Sn3Pt2S8Se2 (P3m1), As substituting for S (site 5 of 8), 1 in 24 by HSE06+D3(BJ) (remark: doubtful: it includes the strain energy of another functional's geometry) -> ΔE_sub 1.0 eV
Au₄Fe, film with its surfaces parallel to the (101) planes, roughly 8 Å in thickness, a {551} face of the cubic parent, outermost gold substituted with mercury by HSE -> workfunction 4.5 eV
(100)-oriented AlGa₂Hf₂ surface (Fdd2), thickness t = 11.6 Å by BLYP -> density of states N(E) averaged over approximately EF ± 0.2 eV 0.629 states/eV per atom
CsKIn2I4 (P2/m), neutral I vacancy (next to 1 Cs, 3 In and 2 K), 32-atom cell by r²SCAN -> calculated widest band gap in the vicinity of the Fermi level 1.345 eV, calculated gap between the highest occupied and lowest unoccupied levels 0.856 eV
BeCN2 (I-42d), Ge substituting for N, 1 in 24 by r²SCAN -> calculated gap between the highest occupied and lowest unoccupied levels 1.144 eV
(010)-oriented Pd₂Se₂Y₇ surface (Imm2), thickness t = 22.7 Å by optB88-vdW -> workfunction 3.0 eV
Y3PSb2 (I4/mmm), (100) surface, 8.4 Å film by GGA-PBEsol -> workfunction 3.8 eV
Al₂Co₃Ir₂Pt (Pmmm) by GGA-PBEsol -> net magnetic moment μ 0.6 μB/atom
La2Ni2Ag (P4/mbm), (101) surface, 11.8 Å film by GGA-PBEsol -> density of states N(E) averaged over approximately EF ± 0.2 eV 0.755 states/eV per atom
Co₃Hf₂Mn (P6₃/mmc), Nb at the Hf position (NbHf), 1 of 12 replaced by r²SCAN (remark: not the ground state) -> ΔE_sub 0.7 eV
ordered Mg₀.₂₅Cd₀.₅Zn₀.₂₅Se (P-42m), neutral vacancy on the Zn sublattice (VZn), 32-atom supercell by DFT-LDA -> largest single-site spin moment (m_max) 0.000 μ_B
Y5Si3 (P63/mcm), Al substituting for Si, 1 in 12 by r²SCAN+SOC (remark: doubtful: it includes the strain energy of another functional's geometry) -> ΔE_sub 1.2 eV
CaCl₈MgSr₂ (Immm) by DFT-LDA (remark: doubtful: it includes the strain energy of another functional's geometry) -> ΔE_mix vs. Cmmm SrCaCl₄ and Cmmm SrMgCl₄ 1.649 meV atom⁻¹
(10-11)-oriented hexagonal terbium sesquioxide surface, thickness t = 8.3 Å by GGA-PBEsol -> workfunction 2.7 eV [measured: Tb2O3 (Ia-3): work function = 2.1 eV (apparent (Richardson) work function, thermionic emission)]
Hf3TiAs4 (P3m1) by PET-OMat-S (machine-learned potential) -> wavenumber of the lowest-lying optical phonon at the Brillouin zone centre (negative if imaginary) 73.92 1/cm
InAlAsSb (Pmn21), (100) surface, 6.5 Å film by PET-MAD-S 1.6 (machine-learned potential) -> specific surface energy 0.6 J/m2
Au2GeSb (R-3m), (11-20) surface, 7.9 Å film by HISS -> density of states N(E) averaged over approximately EF ± 0.2 eV 0.361 states/eV per atom
Rh₃Ti₂, film with its surfaces parallel to the (001) planes, ca. 8 Å thick, outermost rhodium exchanged for iridium by WC -> density of states N(E) averaged over approximately EF ± 0.2 eV 0.960 states/eV per atom
ordered In₀.₇₅Ga₀.₂₅P₀.₅Sb₀.₅ (R3m), neutral vacancy on the In sublattice (VIn) (next to 4 P), 32-atom supercell, elemental reference states by AM05 (remark: doubtful: it includes the strain energy of another functional's geometry) -> defect formation enthalpy ΔHf 3.5 eV
HfO₉Pb₃Zr₂ (P3m1), Bi at the Pb position (BiPb) (site 3 of 3), 1 of 9 replaced by WC -> calculated widest band gap in the vicinity of the Fermi level 2.902 eV, calculated gap between the highest occupied and lowest unoccupied levels 0.000 eV
(10-10)-oriented Ag₂BaPd surface (R-3m), thickness t = 8.0 Å by r²SCAN -> density of states N(E) averaged over approximately EF ± 0.2 eV 0.350 states/eV per atom
Ba6Au3SbAs2 (Immm) by PBE0-1/3 -> atomic volume 33 Å3/atom
RuCuAl4 (P4/mmm), neutral Al-on-Cu antisite, under +0.75% of biaxial strain in the (001) plane, 24-atom cell by GGA-PBEsol -> average displacement of first-nearest-neighbor atoms away from the defect site 0.111 Å, largest displacement of a host atom 0.111 Å
MnSeTe (P3m1), atomically thin sheet, layer number N = 1 by rVV10 (remark: doubtful) -> MAE per atom (> 0 for easy axis) 0.375 meV atom⁻¹
Pd₅PtY₂ (Pbam) by DFT-LDA -> density of states N(E) averaged over approximately EF ± 0.4 eV 0.591 states/eV per atom
(100)-oriented As₂LaNi surface (P4/nmm), thickness t = 7.9 Å by HSE12 -> workfunction 3.7 eV
Ca₅InSi₂ (Fmmm), neutral Ca on the In site (CaIn), 32-atom supercell, elemental reference states by HSE (remark: doubtful: it includes the strain energy of another functional's geometry) -> defect formation enthalpy ΔHf 2.3 eV
HfSe (I41md), Bi substituting for Hf, 1 in 18 by r²SCAN+rVV10 (remark: doubtful: it includes the strain energy of another functional's geometry) -> ΔE_sub 4.3 eV
L10 AuCu (P4/mmm), Cr at the Au position (CrAu), 1 of 16 replaced by GGA-PBEsol -> density of states N(E) averaged over approximately EF ± 0.4 eV 0.310 states/eV per atom, spin polarisation in the vicinity of the Fermi level -2.53 %, largest single-site spin moment (m_max) 3.366 μ_B
NiPdSn, film with its surfaces parallel to the (010) planes, ≈9-Å-thick layer, indices in the ordered crystal's lattice basis by GGA-PBEsol -> workfunction 4.6 eV
Cu₃S₄Ti (P-43m), Cl at the S position (ClS), 1 of 16 replaced by r²SCAN -> ΔE_sub -0.9 eV
Co₆IrTa (P4/mmm), neutral vacancy on the Co sublattice (VCo) (next to 8 Co and 4 Ir), 32-atom supercell by EV93 -> density of states N(E) averaged over approximately EF ± 0.4 eV 1.155 states/eV per atom, spin polarisation in the vicinity of the Fermi level -38.37 %, total magnetization of the cell 31.37 μ_B, largest single-site spin moment (m_max) 1.718 μ_B